First-principles data

At the PBEsol level, Nb2CuAl3 [R-3m] shows an average volume per atom of 15 Å3/atom.
At the LDA level, neutral aluminum on the molybdenum site (AlMo) in MoAl2 [Cmcm] (36-atom cell, Al-rich growth conditions) (remark: doubtful: it includes the strain energy of another functional's geometry) shows a defect formation energy of 0.3 eV.